GaC in #191 by r2SCAN+rVV10 -> volumetric mass density 5.01 g cm⁻³, energy above the convex hull of competing phases 252 meV atom⁻¹, E_coh per atom 5.12 eV/atom, D(E_F) 0.23 per eV per atom
triiron silicide (Fe3Si) in #223, (111) slab by r²SCAN -> surface energy per unit area 2.2 J/m²
CaCu3O4 in Pm-3n by r²SCAN -> ΔE_f -1.4 eV/atom
lithium manganese(III,IV) oxide (LiMn2O4) in #198, ion: Li, by: vacancy, directions: 1 by a search for hops corrected in HSE06 (with a learned potential, which alone relaxed some or all structures) -> V_Li hopping barrier E_mig for the easiest percolating pathway at the HSE06 level 0.76 eV
Cd2SnAs2 in #164 by r2SCAN+rVV10 -> calculated band-gap energy 0.0 eV
Li4Cr3Nb2V3O16 in #8 by a test of r2SCAN+U's magnetic order (no splitting calculated) (remark: not an altermagnet) -> average altermagnetic spin splitting (HSE06) 0.000 eV
anhydrous carnotite (KUVO6) by r2SCAN+rVV10 -> net magnetization 0.0 μ_B/atom
HgThMoSe6 in #1 by r2SCAN+rVV10 -> energy above the convex hull of competing phases 66 meV atom⁻¹, E_coh per atom 4.20 eV/atom
Fe2NiPt in #123 by r2SCAN with spin-orbit coupling in second variation -> orbital contribution μ_L to the moment of the most magnetic atom in r²SCAN 0.054 Bohr magnetons
ZrWO4 in #113 by r²SCAN -> ΔE_f -2.9 eV/atom
Ti2MnCo in #225 by r²SCAN -> net magnetization 0.0 μ_B/atom
Ti4OsCu in #65 by HSE06+D3 -> volumetric mass density 8.61 g cm⁻³